Simulation summary

1. HfGeSe4 (I41/a): DFT-r2SCAN mean atomic volume 22.8 Å^3/atom
2. W₄Ti₅ (P3̄m1): PET-OMat-S (machine-learned potential) mean atomic volume 16.3 Å^3/atom
3. Ag₃Pt (Pm3̄m): WC mean atomic volume 16.2 Å^3/atom
4. TiSTe (P3m1): BEEF-vdW mean atomic volume 25.4 Å^3/atom
5. ordered Cs₁.₅Rb₀.₅KBi (P3m1): DFT-r2SCAN mean atomic volume 52.6 Å^3/atom
6. Bi₂Te₃O₁₀ (C2/c), -2.25% isotropic strain within the (001) plane: DFT-PBEsol mean atomic volume 15.3 Å^3/atom
7. Mo₂AgScO₈ (P3̄m1): DFT-r2SCAN mean atomic volume 15.6 Å^3/atom
8. FeCoPd4Ni5 (Cm), -3% biaxial strain in the (001) plane: DFT-PBEsol mean atomic volume 11.8 Å^3/atom
9. CuBa₃ (Cmmm): r2SCAN+rVV10 mean atomic volume 52.0 Å^3/atom
10. Ru₂SrO₆ (P6₃/mcm): PBEsol+U mean atomic volume 13.6 Å^3/atom
11. Sn₄CuPd (P4/mmm), uniaxial [001] strain of -0.75%: PET-OMat-S (machine-learned potential) mean atomic volume 23.1 Å^3/atom
12. ordered In₀.₅Al₀.₅Sb (P3m1): SCAN mean atomic volume 31.9 Å^3/atom